DFT results

r²SCAN run on antimony substituting for a threefold-coordinated silicon atom bonded to three nitrogen atoms close to the interface of SiO2 on Si3N4, 2.0 Å into the amorphous Si3N4 from interface 1 (remark: one site in one model; a metastable level in HSE06; the defect moves or rebonds away from this site; the same calculation in HSE06 missed its lab check) finished: transition level above valence band of amorphous Si3N4 (-1/-2) = 2.39 eV